First-principles data

With RPBE//rev-vdW-DF2, we obtain for Ir(CH2CHCH2)3 on CH3C-precovered Ir(111) (5.0 CH3C/nm²) (A = 1.61 nm²) (remark: the same calculation in rev-vdW-DF2 missed its lab check on clean surfaces; it binds differently on the clean surface) an adsorption energy difference from the bare surface (positive if weaker) of 1.35 eV.
Calculations on CH3OH on ethylbenzene-modified Mo(321) (1.2 ethylbenzene molecules nm⁻²) (1.67 nm² cell, PhEt: ethylbenzene) with rev-vdW-DF2 (remark: this method missed its lab check on clean surfaces; the clean surface's cell may differ in width) yield an adsorption energy difference from the bare surface (positive if weaker) of 0.12 eV.
Calculations on atomic Cl adsorbed on Co/Si-terminated CoSi(100) precovered with 1.3 iPr-amd per nm² (1.56 nm² cell, iPr-amd: N,N'-diisopropylacetamidinate) with RPBE//rev-vdW-DF2 (remark: the same calculation in rev-vdW-DF2 missed its lab check on clean surfaces; the clean surface's cell may differ in width) yield an adsorption energy difference from the bare surface (positive if weaker) of 0.07 eV.
Calculations on Ru(dmpd)2 adsorbed on Ru(0001) precovered with 7.5 NH per nm² (1.59 nm² cell, dmpd: 2,4-dimethylpentadienyl) with r²SCAN+rVV10//rev-vdW-DF2 (remark: the same calculation in rev-vdW-DF2 missed its lab check on clean surfaces; the layer has a lower arrangement that the search missed; it binds differently on the clean surface) yield an adsorption energy difference from the bare surface (positive if weaker) of 1.41 eV.
Calculations on SiH3Cl adsorbed on Ru/Si-terminated CsCl-type RuSi(110) precovered with 6.2 CO per nm² (A = 0.97 nm²) with RPBE//rev-vdW-DF2 (remark: the same calculation in rev-vdW-DF2 missed its lab check on clean surfaces; it may split as it lands; an adsorbed state may be short-lived) yield an adsorption energy difference from the bare surface (positive if weaker) of 1.05 eV.
With rev-vdW-DF2, we obtain for N2O adsorbed on Rh(111) with an O precoverage of 9.9 nm⁻² (A = 1.01 nm²) (remark: this method missed its lab check on clean surfaces; the search may have missed a lower arrangement of the layer; it binds differently on the clean surface) an adsorption energy difference from the bare surface (positive if weaker) of 0.38 eV.
Calculations on TaI5 adsorbed on Si-terminated TaSi2(10-12) precovered with 7.9 Cl per nm² (1.53 nm² cell) with r²SCAN+rVV10//rev-vdW-DF2 (remark: the same calculation in rev-vdW-DF2 missed its lab check on clean surfaces; the surface itself rearranges; the layer rearranges into a lower form than its reference; an adsorbed state may be short-lived; may include a further rebuilding of the surface; the clean surface was searched harder than the layer; it binds differently on the clean surface) yield an adsorption energy difference from the bare surface (positive if weaker) of 2.26 eV.
With optB88-vdW//rev-vdW-DF2, we obtain for Al(CH3)2Cl adsorbed on Al-terminated RuAl(100) with 3.1 Cp groups per nm² adsorbed beforehand (A = 1.61 nm²) (remark: the same calculation in rev-vdW-DF2 missed its lab check on clean surfaces; the clean surface's cell may differ in width; it binds differently on the clean surface) an adsorption energy difference from the bare surface (positive if weaker) of 0.80 eV.
With r²SCAN+rVV10//rev-vdW-DF2, we obtain for SiH3N(CH3)2 adsorbed on Ni/Si-terminated NiSi(111) precovered with 1.9 Me-amd per nm² (1.54 nm² cell, Me-amd: N,N'-dimethylacetamidinate) (remark: the same calculation in rev-vdW-DF2 missed its lab check on clean surfaces; the layer rearranges into a higher form than its reference, and a lower one may exist; an adsorbed state may be short-lived; it may split as it lands; the search may have missed a lower arrangement of the layer; the clean surface's cell may differ in width; it binds differently on the clean surface) an adsorption energy difference from the bare surface (positive if weaker) of 0.23 eV.
With optB88-vdW//rev-vdW-DF2, we obtain for PF3 adsorbed on Ni-terminated δ-Ni2Si(100) (axes b < a < c) precovered with 15.3 Si per nm² (A = 1.05 nm²) (remark: the same calculation in rev-vdW-DF2 missed its lab check on clean surfaces; it binds differently on the clean surface) an adsorption energy difference from the bare surface (positive if weaker) of 1.23 eV.
Calculations on MoCl4 on silicon-terminated tetragonal MoSi2(112) with a pre-existing N(CH3)2 coverage of 4.0 per nm² (A = 1.24 nm²) with r²SCAN+rVV10//rev-vdW-DF2 (remark: the same calculation in rev-vdW-DF2 missed its lab check on clean surfaces; the surface itself rearranges; a bond is so stretched that an adsorbate may be little more than its pieces; the layer rearranges into a higher form than its reference, and a lower one may exist; an adsorbed state may be short-lived; it may split as it lands) yield an adsorption energy difference from the bare surface (positive if weaker) of 2.27 eV.
With RPBE//rev-vdW-DF2, we obtain for SiHI2 on the CO-modified Mo3Si(110) slab (silicon termination, initial CO surface density 3.0 per nm²) (A = 1.35 nm²) (remark: the same calculation in rev-vdW-DF2 missed its lab check on clean surfaces; an adsorbed state may be short-lived) an adsorption energy difference from the bare surface (positive if weaker) of 0.07 eV.